| crystal | space group | system | functional | remark | substitution energy [eV] |
|---|---|---|---|---|---|
| Ni3Ge2 | P2/c | Ga substituting for Ge (6-fold site), 1 in 12 | MACE-MPA-0 (machine-learned potential) | - | -0.32 |
| Sc3SnO | No. 221 | C at the O position (C(O)), 1 in 8 | OFR2 | doubtful: it includes the strain energy of another functional's geometry | 3.25 |
| M'-YTaO4 | P2/c | Bi substituting for Ta, 1 in 4 | MACE-MPA-0+D3(BJ) (machine-learned potential) | - | 7.59 |
| YB6 | Pm-3m | Ba substituting for Y, 1 in 4 | GGA-PBEsol | - | -0.30 |
| VCr2Mn3 | No. 123 | Co at the Cr position (Co(Cr)), 1 in 8 | MACE-MPA-0 (machine-learned potential) | - | 0.18 |
| Nb4VC2N3 | No. 156 | Co at the vanadium position (Co(V)), 1 in 4 | AM05 | doubtful: it includes the strain energy of another functional's geometry | 2.28 |
| lanthanum fluorosulfide | No. 187 | Cl at the F position (Cl(F)), 1 in 18 | r²SCAN+rVV10 | - | 4.00 |
| C11b Ti2Pd | - | Si at the Ti position (Si(Ti)), 1 in 18 | OFR2 | doubtful: it includes the strain energy of another functional's geometry | -0.41 |